Relaxed structures from a DFT study of a free-standing 0.62 nm thick (110) film of CoSi (P213); 12 atomic layers, both faces Si-terminated and cut 0.58 Å above the next Co/Si layer, with 3.7 N atoms/nm² adsorbed in an ordered layer on the top face

They can include metastable forms, forms that only their symmetry keeps from distorting, and reference structures, such as a clean host or a free molecule. Many lattices were held, and may come from another functional.

A film (8 Co, 1 N and 8 Si atoms), relaxed in PBEsol:
17
Lattice="4.3833 0 0 0 6.1989 0 0 0 20.8" pbc="T T F"
Si 1.551 4.505 7.556
Si 0.614 2.106 8.095
Co 3.76 3.994 8.16
Co 2.765 1.665 8.765
Co 0.66 6.187 8.923
Si 2.878 5.704 9.44
Co 1.555 3.789 9.719
Si 3.688 3.127 10.253
Si 1.508 1.561 10.608
Co 3.771 0.912 11.117
Si 0.585 5.233 11.092
Co 2.742 4.589 11.942
Co 0.588 3.137 12.139
Co 1.631 0.6 12.654
Si 2.885 2.444 12.771
N 1.014 4.9 12.897
Si 3.898 6.107 13.254

A film (8 Co, 1 N and 8 Si atoms), relaxed in PBEsol:
17
Lattice="4.3833 0 0 0 6.1989 0 0 0 20.8" pbc="T T F"
Si 1.528 4.546 7.551
Si 0.585 2.149 8.075
Co 3.742 4.044 8.15
Co 2.734 1.722 8.741
Co 0.626 0.032 8.921
Si 2.857 5.749 9.415
Co 1.53 3.853 9.724
Si 3.663 3.195 10.241
Si 1.465 1.588 10.558
Co 3.703 0.942 11.088
Si 0.636 5.299 11.208
Co 2.777 4.699 11.951
Co 0.63 3.084 12.133
Co 1.545 0.685 12.609
Si 3.081 2.352 12.923
N 1.95 3.655 13.214
Si 3.771 0.052 13.269

A film (8 Co, 1 N and 8 Si atoms), relaxed in PBEsol:
17
Lattice="4.3833 0 0 0 6.1989 0 0 0 20.8" pbc="T T F"
Si 1.63 4.458 7.557
Si 0.701 2.023 8.074
Co 3.844 3.92 8.145
Co 2.851 1.574 8.734
Co 0.725 6.113 8.954
Si 2.963 5.606 9.464
Co 1.641 3.719 9.709
Si 3.77 3.046 10.215
Si 1.559 1.462 10.555
Co 3.789 0.79 11.136
Si 0.749 5.138 11.271
Co 2.891 4.599 11.841
Co 0.685 2.97 12.035
Si 2.927 2.503 12.666
Co 1.602 0.682 12.752
Si 3.607 6.124 13.272
N 0.525 0.668 14.109

A film (8 Co, 1 N and 8 Si atoms), relaxed in PBEsol:
17
Lattice="4.3833 0 0 0 6.1989 0 0 0 20.8" pbc="T T F"
Si 1.663 4.423 7.628
Si 0.724 2.015 8.113
Co 3.875 3.913 8.214
Co 2.879 1.583 8.779
Co 0.752 6.101 8.981
Si 2.984 5.599 9.493
Co 1.654 3.719 9.804
Si 3.784 3.055 10.292
Si 1.571 1.451 10.559
Co 3.805 0.775 11.12
Si 0.791 5.127 11.379
Co 2.953 4.586 11.979
Co 0.721 2.924 12.118
Co 1.536 0.722 12.689
Si 3.004 2.484 12.829
Si 3.636 0.07 13.335
N 0.126 1.681 13.587

A film (8 Co, 1 N and 8 Si atoms), relaxed in r2SCAN:
17
Lattice="4.3833 0 0 0 6.1989 0 0 0 20.8" pbc="T T F"
Si 1.662 4.42 7.626
Si 0.722 2.022 8.116
Co 3.875 3.913 8.215
Co 2.876 1.586 8.774
Co 0.749 6.104 8.971
Si 2.979 5.601 9.477
Co 1.655 3.722 9.809
Si 3.784 3.051 10.296
Si 1.569 1.45 10.551
Co 3.804 0.769 11.102
Si 0.791 5.124 11.39
Co 2.957 4.582 11.999
Co 0.722 2.919 12.117
Co 1.545 0.724 12.674
Si 3.018 2.474 12.841
Si 3.637 0.092 13.317
N 0.111 1.674 13.624

A film (8 Co, 1 N and 8 Si atoms, net moment 3.1 μB), relaxed in r2SCAN:
17
Lattice="4.3833 0 0 0 6.1989 0 0 0 20.8" pbc="T T F"
Si 1.645 4.417 7.608
Si 0.726 2.03 8.117
Co 3.857 3.887 8.223
Co 2.891 1.582 8.743
Co 0.754 6.114 8.956
Si 2.978 5.587 9.481
Co 1.662 3.718 9.804
Si 3.781 3.057 10.32
Si 1.573 1.458 10.551
Co 3.802 0.779 11.083
Si 0.788 5.134 11.391
Co 2.941 4.589 12.013
Co 0.744 2.936 12.123
Co 1.544 0.726 12.664
Si 3.035 2.466 12.851
Si 3.628 0.101 13.316
N 0.107 1.649 13.658
